Computed values

r2SCAN gives rock-salt InP a mean density of states in a window of roughly ±0.2 eV centred on EF of 0.490 states/eV per atom and a Fermi-surface average of vF of 7.133 10⁵ m/s. LDA predicts that Rb2Au2I5Cl [Cm] ((100) plane strained biaxially by -3%) has a total energy per atom referenced to zero strain of 13.33 meV atom⁻¹ and a mean in-plane stress (negative in compression) of -2.219 GPa. AM05 gives YMn3Nb3Ge6 [P6mm] a magnetic moment of 0.5 μ_B/atom. r2SCAN predicts that TiSi3O8 [P-4m2] has a computed band gap of 4.7 eV. PBEsol gives AlInAu2Sb4 [P222] a formation enthalpy of 0.0 eV/atom. r2SCAN+D3(BJ) predicts that CdAl2O4 [Fd-3m] (cell parameters taken from ZnAl2O4) has a computed Eg^dir of 4.063 eV. PBE gives ZrHfO4 [I-4m2] (remark: without LO-TO splitting) an ω_max(Γ) of 618 cm⁻¹. r2SCAN+D3(BJ) gives CuBaGaF6 [P312] a computed Eg^dir of 0.825 eV.